[RPBE//rev-vdW-DF2] Co(CO)3(NO)* dissociation to Co(CO)2(NO)* and CO* on Co–Si-terminated CoSi(100) with an adlayer of 20.5 Co atoms nm⁻², A = 1.17 nm² (remark: an adsorbed state may be short-lived; it may split as it lands): activation barrier from the adsorbed reactant = 0.03 eV